DFT results

Task: estimate the hybrid DFT (HSE06) result for Si in place of Ga at the interface of Pt(311) on GaN(10-10) (2.02×10¹⁴ per cm²) (remark: a lone dopant may differ; an idealized interface; the same calculation in r2SCAN failed its lab check on Si and Ge).
Answer: electron barrier 1.26 eV and hole barrier 1.93 eV

Task: estimate the r2SCAN with HSE06 band edges result for the Pd2Si/Cd2SeTe (110) interface (remark: this method failed a lab check: a barrier's change between two contacts on one III–V crystal; this method failed a lab check: a barrier's change between two nitrides or other such compounds on Si or Ge).
Answer: electron barrier 0.06 eV and hole barrier 1.04 eV

Task: estimate the r2SCAN+rVV10 with HSE06 band edges result for a cubic PbSe (110)/orthorhombic GdAlO3 (001) junction (remark: 4f levels left out).
Answer: valence offset (film less substrate) 2.89 eV

Q: What does r2SCAN+rVV10 give for the interface between Ir (001) and WSi2 (101) (molybdenum disilicide structure)?
A: The spacing is 1.73 Å.

Task: estimate the r2SCAN+rVV10 with HSE06 band edges result for the interface between Cd (0001) and Si3N4 (0001) (α-silicon nitride structure).
Answer: electron barrier 2.51 eV

Task: estimate the DFT (r2SCAN) result for the VNi2Ga/diamond (110) interface.
Answer: interface energy 3.41 J/m²

Task: estimate the hybrid DFT (HSE06) result for NiGe(001) contact to Ge(001) with tin substituted for germanium at the interface (1.03×10¹⁴ per cm²) (remark: the Fermi level reaches a band edge; an idealized interface; the same calculation in r2SCAN failed its lab check).
Answer: electron barrier 0.73 eV and hole barrier 0.01 eV

Q: What does r2SCAN+rVV10 give for the interface between TiAl (101) and Ti-terminated Ti3SiC2 (0001) (312 MAX structure) (remark: this method failed its lab check)?
A: The work of separation is 4.04 J/m², the work of adhesion (at most twice the metal's surface energy) is 4.04 J/m² and the contact angle is 14 degrees.

Task: estimate the r2SCAN+rVV10 result for the interface between Au (111) and HfO2 (−111) (baddeleyite structure).
Answer: spacing 2.09 Å

Task: estimate the r2SCAN+rVV10 with HSE06 band edges result for Pm-3m HfRu(111) on P63/mmc Al5C3N(0001) (remark: this method failed a lab check: a barrier's change between two metals on one substrate).
Answer: electron barrier 0.46 eV and hole barrier 1.84 eV

Task: estimate the r2SCAN with HSE06 band edges result for the Ti5Si3/AlN (000-1) interface (remark: this method failed its lab check).
Answer: electron barrier 2.31 eV and hole barrier 3.30 eV

Task: estimate the r2SCAN with HSE06 band edges result for the Ir/AlGaN2 (000-1) interface (remark: this method failed its lab check).
Answer: electron barrier 1.85 eV and hole barrier 2.33 eV

Task: estimate the DFT (r2SCAN) result for a-Al2O3 covered by Hf3Ni (remark: a learned potential made the glass).
Answer: work function of the parted electrode 3.491 eV and unrelaxed work of separation 3.642 J/m²

Q: What does DFT (r2SCAN) give for VNi2Ga on Ge(111)?
A: The interface energy is 0.35 J/m².

Task: estimate the HSE06+SOC result for AlSb/InAs0.125P0.5Sb0.375 on InAs(001).
Answer: electron barrier from the first layer into the second -0.960 eV, hole barrier from the first layer into the second -0.010 eV, theoretical first layer's gap 1.419 eV and theoretical second layer's gap 0.449 eV

Task: estimate the r2SCAN+rVV10 with HSE06 band edges result for a film of orthorhombic Cr3C2 (001) on hexagonal SrIn2P2 (0001) (remark: this method failed a lab check: a barrier's change between two metals on one substrate).
Answer: electron barrier 1.03 eV and hole barrier -0.03 eV